According to r2SCAN+rVV10, the (101) face of CuAlSe2 (copper aluminium diselenide) (No. 84) (Se termination above AlSe) has an energy of the lowest unoccupied surface state below the CBM of 0.21 eV and a direction-averaged surface stress (tensile positive) of 0.2 N/m.

According to r2SCAN+rVV10, the (102) face of příbramite (copper antimony diselenide) (Se termination above 2 Cu) has an energy of the lowest unoccupied surface state below the CBM of 0.23 eV and a direction-averaged surface stress (tensile positive) of -0.2 N/m.

According to DFT (r2SCAN), the (010) surface of BiMg2O2(PO4) (Cmcm) (ending in half a plane of O over BiMg2) has an energy of the lowest unoccupied surface state below the CBM of 2.36 eV and a direction-averaged surface stress (tensile positive) of 0.0 N/m.

At the DFT (r2SCAN) level, the (100) surface of Sr2Ga2S5 (Pbca) (ending in half a plane of Sr2S2 over Ga, S, S, Ga, S, Sr2S2, S, Ga, S, S, Ga, Sr2S2 and Ga) shows an energy of the lowest unoccupied surface state below the CBM of 0.40 eV and a direction-averaged surface stress (tensile positive) of 0.2 N/m.